Calculated properties

Compound; Space group; Method; Unit-cell edge length a [Å]; Length of lattice vector c [Å]; Density ρ [g/cm^3]; avg. NN distance r_NN [Å]; Minimum interatomic distance [Å]
In2Ga3As5; I-4m2, #119; DFT (PBEsol); 4.119; 29.23; 5.447; 2.499; 2.470